First-principles data

* hexagonal MoP (molybdenum phosphide) (P6̄m2): r2SCAN bulk resistivity at room temperature 11.1 uOhm cm
* orthorhombic PtCu₃ (Cmmm), lattice fixed to that of PtPd₃: PBEsol bulk resistivity at room temperature 7.9 uOhm cm [lab value: unstrained PtCu3 (Fm-3m): resistivity = 1.8 μΩ cm (298 K, disordered, phonon part only)]
* antiperovskite Sc₃SnC: PBEsol bulk resistivity at room temperature 23.0 uOhm cm
* tetragonal SrZnPt₂Sn (I4̄m2): PBEsol bulk resistivity at room temperature 14.5 uOhm cm
* rhombohedral Y₂NO (R3̄m): r2SCAN bulk resistivity at room temperature 14.7 uOhm cm
* tetragonal Mo₃Rh₂Pt (P4/mmm): PBEsol bulk resistivity at room temperature 11.2 uOhm cm
* CaMg6Y (P-6m2): r2SCAN bulk resistivity at room temperature 21.3 uOhm cm
* tetragonal LiNiP (P4/nmm), lattice fixed to that of RhNiP: PBEsol bulk resistivity at room temperature 20.1 uOhm cm
* hexagonal Ba₂CuZnAl₂ (P6̄m2): r2SCAN bulk resistivity at room temperature 52.4 uOhm cm
* orthorhombic Ti₂C (dititanium carbide) (Pnnm), lattice fixed to that of Sc₂C: PBEsol bulk resistivity at room temperature 58.7 uOhm cm
* B2 RhAl (Pm-3m): r2SCAN bulk resistivity at room temperature 4.2 uOhm cm
* tetragonal LaPtSiN (P4/nmm): PBEsol bulk resistivity at room temperature 31.2 uOhm cm
* orthorhombic LaZnInGa₂ (Imm2), lattice fixed to that of LaAuInGa₂: r2SCAN bulk resistivity at room temperature 27.6 uOhm cm
* tetragonal Lu₂PtAg (P4/mmm): PBEsol bulk resistivity at room temperature 17.5 uOhm cm
* tetragonal ZrWGeSi₃ (P4mm), lattice fixed to that of TaWGeSi₃: PBEsol bulk resistivity at room temperature 22.0 uOhm cm
* Sc3Ru2Ir (P4/mmm), on the lattice of Sc3Ru2Ni: r2SCAN bulk resistivity at room temperature 4.6 uOhm cm
* cubic IrNiCuAl (F4̄3m): r2SCAN bulk resistivity at room temperature 7.0 uOhm cm
* monoclinic Ti₃CN₂ (Cm): PBEsol (remark: doubtful) bulk resistivity at room temperature 119.4 uOhm cm
* orthorhombic LuZr₃N₄ (Cmmm): r2SCAN bulk resistivity at room temperature 17.8 uOhm cm
* Hf2Sn (I4/mmm): PBEsol bulk resistivity at room temperature 39.2 uOhm cm
* hexagonal SrPd₃Au₂ (P6/mmm): PBEsol bulk resistivity at room temperature 17.3 uOhm cm
* hexagonal PtCdAg₂ (P6̄m2): PBEsol (remark: doubtful) bulk resistivity at room temperature 5.5 uOhm cm
* tetragonal Pd₂Ge (P4/nmm): PBEsol bulk resistivity at room temperature 31.6 uOhm cm
* tetragonal Hf₂NbGa (P4/mmm): r2SCAN bulk resistivity at room temperature 42.3 uOhm cm
* hexagonal CaPt₂Zn₃ (P6/mmm): r2SCAN bulk resistivity at room temperature 9.8 uOhm cm
* V2Ni2GeSi (P4mm): r2SCAN bulk resistivity at room temperature 34.2 uOhm cm
* Mo4C3 (R3m): r2SCAN bulk resistivity at room temperature 52.4 uOhm cm
* trigonal TaWMo₂N₄ (P3̄m1), at 6 GPa: PBEsol bulk resistivity at room temperature 13.4 uOhm cm
* tetragonal HfAs (P4/nmm): PBEsol bulk resistivity at room temperature 24.0 uOhm cm
* TiNbGe (Pmmn), on the lattice of TiMoGe: PBEsol bulk resistivity at room temperature 33.9 uOhm cm
* orthorhombic Pd₃Zn (Pmmm), lattice fixed to that of Rh₃Zn: r2SCAN bulk resistivity at room temperature 5.8 uOhm cm
* orthorhombic TaW₄Nb (Cmm2): PBEsol bulk resistivity at room temperature 7.1 uOhm cm